Compound & Case & Theory & Remark & Activation barrier (from the adsorbed state) [eV] & Transition-state energy (relative to the separated reactants) [eV] \\
\hline
Si(110) slab with one H adsorbed on each Si atom of the top layer & reaction Si-H* + GeCl4 → Si-Cl* + GeHCl3, 1.25 nm² surface unit cell & HSE06-D3(BJ)//r²SCAN+rVV10 & r2SCAN+rVV10 missed its lab check on barriers & 1.75 & 1.32 \\